Cs2HF (space group R-3m) | PBEsol+D3(BJ) (remark: doubtful) | directionally averaged hole effective mass (harmonic mean): 5.624 m0
As2Sb2Br3Cl3I6, sheet | DFT (PBE) (remark: doubtful) | IP: 6.82 eV